r2SCAN gives InP (F-43m) at 6.25% C occupancy of the P site (1.2×10²¹ C atoms per cm³) (periodically repeated neutral impurity, at the pure host's r2SCAN+rVV10 lattice constants, SOC not included) (remark: not checked against measurements) a root-mean-square matrix element for hole scattering by dopants, multiplied by the cell volume, at wavevector transfer 0.76 Å⁻¹ and 0.25 eV from the band edge of 12 eV Å³.